Computed values

At the r²SCAN+rVV10 level, C₂₀H₁₀F₂N₂O₂ in P2₁/c shows a mean Bader charge (C) of 0.24 e, a mean Bader charge (H) of 0.18 e, a mean Bader charge (O) of -1.22 e, a mean Bader charge (N) of -1.37 e and a mean Bader charge (F) of -0.69 e. According to r²SCAN+rVV10, Rb₃As₂Br₉ in P3̄m1 has a mean Bader charge (Rb) of 0.87 e, a mean Bader charge (As) of 1.04 e and a mean Bader charge (Br) of -0.52 e. According to r2SCAN, Rb4BaGe3O9 in C2 has a mean Bader charge (Rb) of 0.86 e, a mean Bader charge (Ba) of 1.62 e, a mean Bader charge (Ge) of 2.40 e and a mean Bader charge (O) of -1.36 e. At the r²SCAN+U level, Sr2HfVO6 in C2/m shows a mean Bader charge (Sr) of 1.62 e, a mean Bader charge (Hf) of 2.64 e, a mean Bader charge (V) of 2.25 e and a mean Bader charge (O) of -1.36 e. According to r2SCAN, SrSi2B2O8 in Pnma has a mean Bader charge (Sr) of 1.70 e, a mean Bader charge (Si) of 3.34 e, a mean Bader charge (B) of 2.46 e and a mean Bader charge (O) of -1.66 e. At the r²SCAN+rVV10 level, MgGa2Br8 in C2/c shows a mean Bader charge (Mg) of 1.71 e, a mean Bader charge (Ga) of 1.40 e and a mean Bader charge (Br) of -0.56 e. According to r2SCAN, Ag₃Zn₃Al in P6₃/m has a mean Bader charge (Ag) of -0.46 e, a mean Bader charge (Zn) of 0.12 e and a mean Bader charge (Al) of 1.00 e. According to r2SCAN, LaGeF in Cmcm has a mean Bader charge (La) of 1.82 e, a mean Bader charge (Ge) of -0.97 e and a mean Bader charge (F) of -0.85 e.